First-principles data

With r2SCAN+U, we obtain for La2NiVO6 in R-3 a magnetic moment of 0.30 μ_B/atom.

With r2SCAN+U+rVV10, we obtain for AgFeBr4 in P-42c an average volume per atom of 31.5 Å^3/atom.

With DD-r2SCANH, we obtain for MgBeSi2N4 in Pc a difference between the lowest direct and fundamental band gaps (E_dir − Eg) in DD-r2SCANH of 0.31 eV.

With r²SCAN, we obtain for W4MoC5 in P-6m2 a mass density of 14.23 g/cc, a formation energy with respect to competing phases of 1 meV atom⁻¹, an atomisation energy per atom of 7.73 eV per atom and a D(EF) of 0.15 per eV per atom.

With HSE, we obtain for ScSiSe3 in P-31m a theoretical direct gap Eg^dir of 1.93 eV.

With r²SCAN, we obtain for Na2FeTeO6 in P21/c an average volume per atom of 10.7 Å^3/atom.

With r²SCAN, we obtain for LaCr2Si2C in P4/mmm (non-spin-polarized) an average volume per atom of 14.5 Å^3/atom.

Calculations on Cs2NaLaH6 in Fm-3m with GGA-PBE yield an elastic shear modulus of 9.5 GPa and an E of 23 GPa.

With r2SCAN+rVV10, we obtain for LaNiO3 in C2/m a largest local moment of 1.37 Bohr magnetons and a magnetization of 0.20 T.

With r²SCAN, we obtain for UAu2Al2 in P4/nmm a largest local moment of 2.67 Bohr magnetons, a magnetization of 0.00 T, a magnitude of the spin polarization at the Fermi level of 0.0 % and an energy of the lowest non-ferromagnetic order relative to the ferromagnetic state of -36 meV per magnetic atom.

Calculations on CeTl in P4/mmm with r²SCAN yield an average volume per atom of 29.7 Å^3/atom.

With GGA-PBE, we obtain for RuP4 in C2221 an elastic shear modulus of 106 GPa and an E of 256 GPa.

Calculations on VO2 in Pmn21 with r2SCAN+U yield a theoretical direct gap Eg^dir of 0.93 eV.

With r2SCAN, from the elastic constants, we obtain for LuVB4 in Cmmm a longitudinal elastic wave velocity of the polycrystalline aggregate of 8.03 km s⁻¹, a polycrystalline transverse sound velocity of 5.20 km s⁻¹ and a ΘD (elastic) of 797 K.

Calculations on PdSe4Cl2 in I4mm with r2SCAN+rVV10 yield a magnetic moment of 0.00 μ_B/atom.

With r²SCAN, we obtain for K2CuMoF6 in Fm-3m an average volume per atom of 14.9 Å^3/atom.

Calculations on CsInI2 in P4/mmm with r2SCAN+rVV10 yield a ΔHf of -1.11 eV per atom.

With r²SCAN, we obtain for MnFeSe2 in Pccm a ΔHf of -0.61 eV per atom.

With r²SCAN, we obtain for UTa4C5 in R-3m a theoretical energy band gap of 0.00 eV.

With r2SCAN+rVV10, we obtain for Li3Gd5Pt3Te9 in P31m a mass density of 7.50 g/cc, a formation energy with respect to competing phases of 78 meV atom⁻¹ and an atomisation energy per atom of 4.63 eV per atom.

With r2SCAN+U+rVV10, we obtain for KFeSiO4 in F-43m a mass density of 2.44 g/cc.

Calculations on Ca5Ni2B4N6 in P-4m2 (no spin) with GGA-PBE yield a mass density of 3.16 g/cc, an atomisation energy per atom of 5.42 eV per atom and a D(EF) of 0.06 per eV per atom.

Calculations on Mn4FeCo2Al in P4/nmm with r²SCAN yield an average volume per atom of 12.8 Å^3/atom.

Calculations on MnCo4Al in Cmmm with r²SCAN yield a ΔHf of -0.24 eV per atom.

With r2SCAN+U+rVV10, we obtain for WCl4 in P21/c (remark: the magnetic order is undecided) a magnetic moment of 0.00 μ_B/atom.

Calculations on ZnHfF6 in Fm-3m with r²SCAN yield an average volume per atom of 16.2 Å^3/atom.

Calculations on Cs3ScCl6 in Fm-3m with r²SCAN yield a high-frequency dielectric constant ε∞ (r2SCAN) of 2.57.

Calculations on C4S4F6 in P-1 with r2SCAN+D4 yield a ΔHf of -0.82 eV per atom.

Calculations on Zr3FeAl3Si2 in P-62m with r²SCAN yield a mass density of 5.21 g/cc, an atomisation energy per atom of 5.29 eV per atom and a D(EF) of 0.553 per eV per atom.

With GGA-PBE, we obtain for Nb5Rh in P63/mmc a mass density of 8.69 g/cc, a formation energy with respect to competing phases of 176 meV atom⁻¹, an atomisation energy per atom of 6.80 eV per atom and a D(EF) of 1.07 per eV per atom.

With r²SCAN, we obtain for NiCoS4 in P21/c a ΔHf of -0.44 eV per atom.

With r²SCAN, we obtain for TlCr5Se8 in C2/m a mass density of 5.98 g/cc, a formation energy with respect to competing phases of -8 meV atom⁻¹ and an atomisation energy per atom of 3.66 eV per atom.